compound  case  functional  remark  imaginary frequency of O with host atoms frozen, lowest of three modes [cm^-1]  frozen-host O vibrational frequency ν_2 (second of three in ascending order) [cm^-1]  highest of the three normal-mode frequencies of oxygen in a rigid host [cm^-1]
an extra O atom in amorphous Ni50Zr50  in one cell, at the highest saddle of the easiest endless path, with nearby atoms Ni 1.99, Zr 2.08, Zr 2.21, Zr 2.46, Zr 2.50 Å away  DFT (r2SCAN)  a learned potential made the glass  173  234  482